DFT results

rhombohedral yttrium palladium antimonide Y2PdSb2 (R3m, #160) was studied in DFT (r2SCAN), where its shear modulus μ equals 40 GPa and its modulus of elasticity equals 101 GPa.

Within r²SCAN+rVV10, orthorhombic silver indium sulfide is found to have a shear modulus μ of 14 GPa and a modulus of elasticity of 38 GPa.

orthorhombic vanadium antimonate (Pnna, #52) was studied in r²SCAN+rVV10, where its shear modulus μ equals 23 GPa and its modulus of elasticity equals 64 GPa.

orthorhombic BaIn2Bi intermetallic (Cmcm, #63) was studied in r²SCAN+rVV10, where its shear modulus μ equals 17 GPa and its modulus of elasticity equals 43 GPa.

tetragonal zirconium gallium germanide Zr4GaGe7 (I-4m2, #119) was studied in DFT (r2SCAN), where its shear modulus μ equals 82 GPa and its modulus of elasticity equals 201 GPa.

hexagonal Mg2MnFe3 intermetallic (P63/mmc, #194) was studied in DFT (r2SCAN), where its shear modulus μ equals 54 GPa and its modulus of elasticity equals 133 GPa.

Mg3Se4O10Cl2 (C2/m) was studied in r²SCAN+U, where its shear modulus μ equals 26 GPa and its modulus of elasticity equals 65 GPa.

Within DFT (r2SCAN), orthorhombic Ti6Re5Sn intermetallic (Immm, #71) is found to have a shear modulus μ of 82 GPa and a modulus of elasticity of 218 GPa.

monoclinic copper cadmium gallium sulfide CuCdGaS3 (Cc, #9) was studied in r²SCAN+rVV10, where its shear modulus μ equals 27 GPa and its modulus of elasticity equals 73 GPa.

orthorhombic GeNV3 (Cmcm, #63) was studied in DFT-PBEsol, where its shear modulus μ equals 91 GPa and its modulus of elasticity equals 238 GPa.

monoclinic potassium calcium bismuth oxide K3Ca2BiO6 (C2/m, #12) was studied in DFT (r2SCAN), where its shear modulus μ equals 45 GPa and its modulus of elasticity equals 112 GPa.

Within r²SCAN+rVV10, tetragonal Li2SiTe4Zn (I-4, #82) is found to have a shear modulus μ of 14 GPa and a modulus of elasticity of 36 GPa.

Within r²SCAN+rVV10, orthorhombic gold indium antimonide Au4InSb3 (Cmmm, #65) is found to have a shear modulus μ of 21 GPa and a modulus of elasticity of 58 GPa.

tetragonal palladium sulfide (P42/mmc, #131) was studied in DFT (r2SCAN), where its shear modulus μ equals 21 GPa and its modulus of elasticity equals 60 GPa.

Within r²SCAN+rVV10, hexagonal sodium tin nitride NaSnN (P63mc, #186) is found to have a shear modulus μ of 38 GPa and a modulus of elasticity of 96 GPa.

SbTeS3 (P21/m) was studied in r²SCAN+rVV10, where its shear modulus μ equals 17 GPa and its modulus of elasticity equals 43 GPa.